Simulation summary

Compound	Space group	System	Theory	Holes' deformation potential [eV]
ZnBe2Se3	Cc	-	strained cells' levels (r²SCAN, without spin-orbit coupling)	1.9
Sc2GeTe4	R-3m	temperature: 600, bands: hse06, carriers: holes, doping: 19	strained cells' levels (r²SCAN, without spin-orbit coupling)	2.4
Cu2InAlTe4	I-4	-	strained cells' levels (r²SCAN, without spin-orbit coupling)	1.8
MgBe2Te3	Cc	-	strained cells' levels (r²SCAN, without spin-orbit coupling)	2.2
HfGeO4	I41/a	-	strained cells' levels (r²SCAN, without spin-orbit coupling)	1.8
CaSc2Te4	P2/m	-	strained cells' levels (r²SCAN, without spin-orbit coupling)	2.5
Sr8P5I	I-4	-	strained cells' levels (r²SCAN, without spin-orbit coupling)	1.6
Tl3AgTe2	P21/c	-	strained cells' levels (r²SCAN, without spin-orbit coupling)	1.7
SrNb8O14	Pbam	-	strained cells' levels (r²SCAN, without spin-orbit coupling)	1.1
AgCuAl2S4	I-4	temperature: 600, bands: hse06, carriers: holes, doping: 19	strained cells' levels (r²SCAN, without spin-orbit coupling)	0.3
Ag2CdSiTe4	I-42m	-	strained cells' levels (r²SCAN, without spin-orbit coupling)	2.5
CuInSnS4 thiospinel	Imma	-	strained cells' levels (r²SCAN, without spin-orbit coupling)	1.1
La3BiS6	P21/m	temperature: 900, bands: hse06, carriers: holes, doping: 19	strained cells' levels (r²SCAN, without spin-orbit coupling)	1.2
RbAgHfTe3	P21/m	-	strained cells' levels (r²SCAN, without spin-orbit coupling)	1.9
AgMg2InTe4	I-42m	-	strained cells' levels (r²SCAN, without spin-orbit coupling)	1.1
Ga3AlN4	Pm	-	strained cells' levels (r²SCAN, without spin-orbit coupling)	2.4
SrIn2N2	R-3m	-	strained cells' levels (r²SCAN, without spin-orbit coupling)	2.6
Zn2SnGeP4	I-4	-	strained cells' levels (r²SCAN, without spin-orbit coupling)	1.8
lanthanum silver oxysulfide (LaAgOS)	P4/nmm	temperature: 900, bands: hse06, carriers: holes, doping: 19	strained cells' levels (r²SCAN, without spin-orbit coupling)	1.4
LaAgOSe	P4/nmm	-	strained cells' levels (r²SCAN, without spin-orbit coupling)	1.7
Ba2ZnSb2	Ibam	-	strained cells' levels (r²SCAN, without spin-orbit coupling)	1.7
cubic antiperovskite Ca3SbN	-	-	strained cells' levels (r²SCAN, without spin-orbit coupling)	2.3
skutterudite Ge3Ir2Se3	-	-	strained cells' levels (r²SCAN, without spin-orbit coupling)	3.4
tetraindium triselenide (In4Se3)	Pnnm	-	strained cells' levels (r²SCAN, without spin-orbit coupling)	2.6
indium monosulfide (InS)	P63/mmc	-	strained cells' levels (r²SCAN, without spin-orbit coupling)	2.7
Li2PtO2	Immm	-	strained cells' levels (r²SCAN, without spin-orbit coupling)	2.2
chalcopyrite cadmium tin phosphide	I-42d	-	strained cells' levels (r²SCAN, without spin-orbit coupling)	1.5
Sr3Sn2O7	Cmc21	-	strained cells' levels (r²SCAN, without spin-orbit coupling)	2.2
AgInTeSe	I212121	-	strained cells' levels (r²SCAN, without spin-orbit coupling)	2.7
RbCaAs	P63/mmc	temperature: 900, bands: hse06, carriers: holes, doping: 19	strained cells' levels (r²SCAN, without spin-orbit coupling)	1.2
rock-salt magnesium sulfide	-	-	strained cells' levels (r²SCAN, without spin-orbit coupling)	1.4
Zn2TeS	Cm	-	strained cells' levels (r²SCAN, without spin-orbit coupling)	3.0